[r2SCAN+rVV10] a-SiO2 with 4.1 surface OH sites per nm², loss peak (mostly the O-H stretch of weakly hydrogen-bonded OH bonded to Si) in the infrared difference spectrum (after less before, reacting groups only, field normal to the surface, 20 cm-1 line width) of the step O-H* + (O)2MoCl3* → (O)3MoCl2* + HCl (earlier: MoCl5 binds at O-H and loses Cl as HCl, then the grafted group loses Cl as HCl to another O-H), 1.5 nm² supercell (remark: not checked against measurements; one small patch, and a learned potential made the glass; noisy force constants; the product may have lower forms): loss of infrared intensity per cell, expressed as that of a single line of equal height = 54 km/mol